DFT results

formula; symmetry; case; method; result
Hf2Si; I4/mcm; -; r²SCAN; mean density of states in a window of roughly ±0.2 eV centred on EF 0.343 states/eV per atom
Sc3InO; No. 221; -; HSE; mean density of states in a window of roughly ±0.2 eV centred on EF 0.497 states/eV per atom
Cd3SnS4; P4/mmm; -; vdW-DF3-opt1; mean density of states in a window of roughly ±0.2 eV centred on EF 0.139 states/eV per atom
TaMo; C2/m; -; r2SCAN+SOC; mean density of states in a window of roughly ±0.2 eV centred on EF 0.628 states/eV per atom
Li3Al; No. 225; -; MVS; "mean density of states in a window of roughly ±0.2 eV centred on EF 0.373 states/eV per atom; average band velocity magnitude at EF 8.922 10⁵ m/s"
Li3Au; No. 225; -; rMS-RPBEl; "mean density of states in a window of roughly ±0.2 eV centred on EF 0.321 states/eV per atom; average band velocity magnitude at EF 7.514 10⁵ m/s"
Pt3Cu2Ge; No. 65; in the Ni3Cu2Ge lattice; GGA-PBEsol; mean density of states in a window of roughly ±0.2 eV centred on EF 0.253 states/eV per atom
Rh3PtAl4; No. 123; -; BEEF-vdW; mean density of states in a window of roughly ±0.2 eV centred on EF 0.460 states/eV per atom
BaZnSi3; No. 119; in the BaZnAl3 lattice; HSE; mean density of states in a window of roughly ±0.2 eV centred on EF 0.402 states/eV per atom
LaYPd2; Amm2; -; r²SCAN; "mean density of states in a window of roughly ±0.2 eV centred on EF 0.637 states/eV per atom; average band velocity magnitude at EF 4.595 10⁵ m/s; direction-averaged Drude plasma frequency 4.229 eV; direction-averaged ρλ 14.45 10⁻¹⁶ Ω m²"
SrCaPtAl; R3m; -; r²SCAN; "mean density of states in a window of roughly ±0.2 eV centred on EF 0.718 states/eV per atom; average band velocity magnitude at EF 4.634 10⁵ m/s; direction-averaged Drude plasma frequency 4.109 eV; intraband plasma frequency ωp (E ∥ ab) 4.420 eV; c-axis unscreened plasma energy 3.401 eV; direction-averaged ρλ 16.86 10⁻¹⁶ Ω m²"
Ti6Cd2Cu; Fmmm; +2.25% uniaxial strain along [010], other dimensions held; r²SCAN; mean density of states in a window of roughly ±0.2 eV centred on EF 0.766 states/eV per atom